Simulation summary

AuInSn (P63mc, No. 186) by DFT-HSE06 -> density of states within about 0.2 eV of the Fermi energy 0.389 states/eV per atom
CsZnP (P-6m2, No. 187) by DFT (LDA) -> calculated bandgap 0.5 eV
ZnNiP (F-43m) by DFT-PBEsol -> lowest zone-center optical phonon frequency (negative if imaginary) 155.2 1/cm, e-ph coupling constant 0.451, electron mean free path λ (300 K) 5.367 nm
KAlSe2O8 (C2/m, No. 12) by SevenNet-0 (machine-learned potential) -> volume per atom 15 Å3/atom
Al5As4Sb (I-4, No. 82) by r²SCAN0 -> calculated bandgap 2.8 eV
A15 V3Si (Pm-3n), -3% uniaxial strain along [110], other dimensions held by DFT-r2SCAN -> lowest zone-center optical phonon frequency (negative if imaginary) 113.6 1/cm
AlPSnS (P3m1, No. 156) by rVV10 -> hole effective mass (harmonic mean over directions) 0.300 m_0, Voigt–Reuss–Hill shear modulus 20.03 GPa, isotropic Young's modulus in the Voigt–Reuss–Hill (VRH) scheme 50.30 GPa, elastic modulus C11 100.8 GPa, elastic modulus C12 25.81 GPa
Y4Au3Li (P4/mmm, No. 123) by vdW-DF2 -> formation enthalpy -0.7 eV atom⁻¹
W3MoC4 (Pmm2) by PET-OMat-S (machine-learned potential) -> lowest zone-center optical phonon frequency (negative if imaginary) 165.5 1/cm
CsRbCaI4 (I4mm) by DFT-r2SCAN (remark: without LO-TO splitting) -> highest Γ-point phonon frequency 190 1/cm
K2Ca2BiAs (P4mm) by DFT-r2SCAN -> a 5.240 Å, cell length c 8.084 Å, volumetric mass density 3.308 g/cm3, average distance from each atom to its closest neighbor 3.178 Å, shortest Bi–neighbor distance in the first coordination shell 3.183 Å, longest center-to-vertex distance in the Bi coordination polyhedron 3.449 Å
TiRu2Al (R-3m, No. 166), in the MnRu2Al lattice by MS2 -> density of states within about 0.4 eV of the Fermi energy 0.765 states/eV per atom
InAl3AsBi3 (R3m, No. 160) by PET-OMAD-S (machine-learned potential) -> Voigt–Reuss–Hill shear modulus 18.40 GPa, isotropic Young's modulus in the Voigt–Reuss–Hill (VRH) scheme 48.31 GPa, elastic modulus C11 69.11 GPa, elastic modulus C12 28.51 GPa, elastic modulus C13 27.78 GPa, elastic modulus C33 81.64 GPa
ZrOsSi (P-62m, No. 189) by SevenNet-l3i5 (machine-learned potential) -> elastic modulus C44 55.82 GPa, Poisson's ratio (Hill) 0.386, v_L (polycrystal) 5.097 km s⁻¹, aggregate shear-wave velocity V_S 2.194 km s⁻¹, elastic-constant Debye temperature T_D 292.0 K
Pb4SSe2Te (P2/m, No. 10), -0.8% (001) biaxial strain by PET-OMat-S (machine-learned potential) -> lowest zone-center optical phonon frequency (negative if imaginary) -47.87 1/cm
BeCdSe2 (Pmn21, No. 31) by TASK (remark: doubtful) -> hole effective mass (harmonic mean over directions) 0.771 m_0
Ca2La4Sn2ON (I4/mmm, No. 139) by DFT-HSE06 -> density of states within about 0.2 eV of the Fermi energy 0.512 states/eV per atom, Voigt–Reuss–Hill shear modulus 43.20 GPa, isotropic Young's modulus in the Voigt–Reuss–Hill (VRH) scheme 107.4 GPa, elastic modulus C11 119.4 GPa, elastic modulus C12 54.00 GPa, elastic modulus C13 43.40 GPa
HgSiSe (Pmn21, No. 31) by DFT-HSE06 (remark: doubtful: it relaxed to a cell whose proportions differ from the given one's by over 8%; without LO-TO splitting) -> highest Γ-point phonon frequency 329 1/cm
Sr2SiAl7 (P-4m2, No. 115) by DFT-r2SCAN -> calculated bandgap 0.0 eV
NbSnS2Se2 (P-3m1), -2.4% biaxial strain in the (0001) plane by HSE06+D3(BJ) (remark: without LO-TO splitting) -> highest Γ-point phonon frequency 401 1/cm
Mg2Ga2O5 (R3m, No. 160) by PBEsol+U (remark: doubtful) -> hole effective mass (harmonic mean over directions) 3.026 m_0
CdZn3W4O16 (P2, No. 3), -1% (100) biaxial strain by PET-MAD-S 1.6 (machine-learned potential) -> volume per atom 11 Å3/atom
Rb5AgO2Te (P4/mmm) by DFT-HSE06 -> effective mass of electrons 0.53 m_0
Ni2Si (Fm-3m, No. 225), in the Ir2Si lattice by DFT (LDA) -> density of states within about 0.2 eV of the Fermi energy 0.799 states/eV per atom, mean Fermi speed 4.069 10⁵ m/s, maximum spin magnetic moment on a single atom 0.000 Bohr magnetons